First-principles data

- Nb₈V₂Mo (No. 12): r2SCAN+D3(BJ) density of states within about 0.4 eV of the Fermi level 1.225 states/eV per atom
- ordered Hf₀.₅Ti₀.₅Pd₂Al (No. 187): DFT-r2SCAN density of states within about 0.4 eV of the Fermi level 0.561 states/eV per atom
- YRhBC (No. 129), nitrogen replacing carbon (N_C), substituted fraction x = 1/8: DFT-r2SCAN density of states within about 0.4 eV of the Fermi level 0.366 states/eV per atom
- TaV₂Fe₃ (No. 123), neutral missing vanadium atom (Va_V), 24-site supercell: DFT-r2SCAN (remark: doubtful) density of states within about 0.4 eV of the Fermi level 0.749 states/eV per atom
- gamma′-Ni₃Al, indium replacing aluminum (In_Al), x_In = 11.1%: DFT-PBEsol density of states within about 0.4 eV of the Fermi level 0.970 states/eV per atom, spin polarisation near the Fermi level -24.37 %, net spin moment of the cell 6.11 μB, largest spin moment on one atom 0.268 μB
- 1T-NbTe₂ (No. 164): HSE06+D3(BJ) density of states within about 0.4 eV of the Fermi level 0.483 states/eV per atom
- ZrNbV₄ (No. 216), titanium replacing zirconium (Ti_Zr), substituted fraction x = 1/4: mBEEF (remark: doubtful: the pseudopotential, basis or grid may have caused an error) density of states within about 0.4 eV of the Fermi level 1.488 states/eV per atom
- HfTa2SnSe8 (P2/m), neutral Ta interstitial, 36-atom cell: optB88-vdW density of states within about 0.4 eV of the Fermi level 0.308 states/eV per atom
- Zr₄P₃S (No. 166): DFT-PBEsol density of states within about 0.4 eV of the Fermi level 0.455 states/eV per atom
- Co₃Si (No. 194), titanium replacing silicon (Ti_Si), substituted fraction x = 1/6: r2SCAN+rVV10 density of states within about 0.4 eV of the Fermi level 1.055 states/eV per atom
- FePt₂Ni (No. 12): DFT-HSE06 density of states within about 0.4 eV of the Fermi level 0.305 states/eV per atom, spin polarisation near the Fermi level -42.80 %, largest spin moment on one atom 3.747 μB
- TiNb₂Mo₅ (No. 139), chromium replacing molybdenum (Cr_Mo) (next to 2 Mo, 4 Nb and 2 Ti), x_Cr = 5%: vdW-DF3-opt1 (remark: doubtful: the k-mesh, or the interpolation on it, may be too coarse) density of states within about 0.4 eV of the Fermi level 0.805 states/eV per atom
- MnAu₅Cu₂ (No. 55), neutral antisite manganese on the gold sublattice (Mn_Au) (site 2 of 3), 32-site supercell: DFT-PBEsol density of states within about 0.4 eV of the Fermi level 0.392 states/eV per atom, spin polarisation near the Fermi level -27.92 %, net spin moment of the cell 20.49 μB, largest spin moment on one atom 3.941 μB
- ordered Hf₀.₅Zr₀.₅Se₁.₅Te₀.₅ (No. 164), neutral missing hafnium atom (v_Hf), 36-site supercell: rVV10 density of states within about 0.4 eV of the Fermi level 0.408 states/eV per atom
- Ba₂SrPt₇B₂ (No. 12): BEEF-vdW density of states within about 0.4 eV of the Fermi level 0.253 states/eV per atom
- Ta₂NbWS₈ (No. 187): DFT (LDA) density of states within about 0.4 eV of the Fermi level 0.506 states/eV per atom